Computed values

Crystal	Case	Theory	Remark	Distance from the attacked Si to the molecule's Br [Å]
amorphous hydrogenated silicon nitride (SiN:H) with 20 atomic percent hydrogen (simulation cell Si₄₄N₆₂H₂₆)	reaction Si-H + HBr → Si-Br + H2 of one molecule with one Si-H bond, at one 1.48 Å bond picked for a low transition state, with the attacked Si bonded to H at 1.48, N at 1.74, N at 1.75 and N at 1.78 Å, and the leaving H to 1 Si, in the product	r2SCAN+rVV10	the glass is a bond-switching model	2.24
organosilicate glass (SiCOH) with CH3/Si = 2/3 (Si₂₇C₁₈O₄₅H₅₄ model)	reaction Si-CH3 + HBr → Si-Br + CH4 of one molecule with one Si-CH3 bond, at one 1.85 Å bond picked as typical, with the attacked Si bonded to 3 O and 1 C, and the leaving C to 3 H and 1 Si at angles of 108°, 112° and 113° to the bond, in the product	r2SCAN+rVV10	the glass is a bond-switching model	2.21